Calculated properties

Within r2SCAN+rVV10, a surface Co atom (bonded to 7 Si, and to Cl of the adsorbate; 0.5 Å below the adsorbate-free surface's top heavy atom) beside reacted InCl3 (split into Cl2In (on Co and Si) and Cl (on Co and Si)) on bare CoSi2(111), ending in a Si-Co-Si trilayer (coverage 0.91 per nm²) (remark: other products may be lower) is found to have a smallest bond length d(Co–Si) of 2.28 Å, a maximum Co–Si bond length of 2.37 Å and a substrate–adsorbate bond distance d(Co–Cl) of 2.40 Å.